[r2SCAN+rVV10] CaSc2Se4 (P2/m, #10), T/K = 600: κ_L,a = 3.2 W/mK, lattice thermal conductivity along the b axis = 3.8 W/mK, c-axis phonon thermal conductivity k_ph = 2.1 W/mK
[r2SCAN] F6TiZn (R-3, #148), T/K = 300: lattice heat conductivity = 3.6 W/mK, isotope-pure lattice thermal conductivity (LTC) = 3.6 W/mK, lattice thermal conductivity including grain-boundary scattering (100 nm grains) = 3.1 W/mK, thermal diffusivity α (lattice only) = 1.4 mm²/s, C_V per unit volume = 2.65 MJ/(m³ K), heat-capacity-weighted relative anharmonic linewidth (% of phonon frequency) = 4.0
[r2SCAN+rVV10] hexagonal antiperovskite Ba3NSb, T/K = 300: lattice heat conductivity = 1.5 W/mK, isotope-pure lattice thermal conductivity (LTC) = 1.5 W/mK, lattice thermal conductivity including grain-boundary scattering (100 nm grains) = 1.3 W/mK, thermal diffusivity α (lattice only) = 1.2 mm²/s, C_V per unit volume = 1.22 MJ/(m³ K), heat-capacity-weighted relative anharmonic linewidth (% of phonon frequency) = 4.5
[r2SCAN] YCuZnP2 (P3m1), at 600 K: κ_L,a = 3.0 W/mK, lattice thermal conductivity along the b axis = 3.0 W/mK, c-axis phonon thermal conductivity k_ph = 1.4 W/mK